First-principles data

a polar Pca2_1 Hf0.5Zr0.5O2(001) slab between the (111) faces of two aluminum electrodes shorted together (8 cation planes thick, ordered alloy, fcc Al strained to fit the film, abrupt single-domain model, polarization counted from cubic fluorite, at the interface that the polarization points away from) was studied in r2SCAN+rVV10 (remark: not checked against measurements; the electrode is strained by up to 6.9%), where its 2D density of Hf(film)···Al(electrode) close contacts equals 7.6 per nm², its minimum d(Hf–Al) across the interface (film Hf, electrode Al) equals 3.45 angstrom and its mean separation of film Hf and electrode Al atoms in contact across the interface equals 3.47 angstrom.